DFT results

* RbSrIrH6 (space group No. 216), constrained to the CsSrIrH6 lattice: r2SCAN meta-GGA (remark: without LO-TO splitting) highest-frequency Γ mode without LO–TO splitting 2002 1/cm